Computed values

Calculations on tetragonal V$_{2}$Co$_{3}$ (No. 139) (16 GPa) with r²SCAN yield a volume of 10.7 Å³ per atom.
With HSE06, we obtain for cubic Mn$_{6}$InGaC$_{2}$ (No. 225) (+2% axial strain in the [001] direction) a volume of 14.9 Å³ per atom.
With MACE-MPA-0 (machine-learned potential), we obtain for tetragonal Na$_{2}$GeMoN$_{4}$ (No. 82) a volume of 14.9 Å³ per atom.
With PET-OMAD-S (machine-learned potential), we obtain for orthorhombic Pt$_{3}$In$_{4}$ (No. 65) a volume of 19.2 Å³ per atom.